Ga7P2As4Sb (R3m) | DFT (r2SCAN) | lattice parameter along the a axis: 4.011 Å | unit cell dimension c: 68.84 Å | crystallographic density Dx: 5.045 g/cm3 | average nearest-neighbour interatomic distance: 2.431 Å